Computed values

We ran scalar-relativistic Hartree-Fock on the Sn + Bi system (two neutral atoms in free space) (lowest-energy electronic solution found, vs. two non-interacting atoms) (remark: not checked against measurements) and found that its potential energy of interaction with the atoms 0.9 Å apart is 587.5 eV, its potential energy of interaction with the atoms 1 Å apart is 375.4 eV and its potential energy of interaction with the atoms 1.1 Å apart is 240.6 eV.
We ran scalar-relativistic Hartree-Fock on an isolated pair of neutral Ga and W atoms (lowest electronic state found, relative to the separate atoms) (remark: not checked against measurements) and found that its potential energy of interaction with the atoms 0.8 Å apart is 456.4 eV and its potential energy of interaction with the atoms 0.9 Å apart is 277.9 eV.
We ran PBE0-D3(BJ)//ωB97X-D3(BJ) on the process SiFCl(g) + e⁻ → SiCl(g) + F⁺(g) + 2e⁻ (remark: not checked against measurements) and found that its thermochemical threshold at 0 K is 23.56 eV.
When the reaction InCl(g) → InCl* (adsorption of a growth species) on clean (110) surface of AlAs (1.36 nm² supercell) is calculated with r2SCAN+rVV10 (remark: charges from the smooth valence density), the Bader charge of the adsorbed In atom is 0.55 e and the Bader charge of the adsorbed Cl atom is -0.79 e.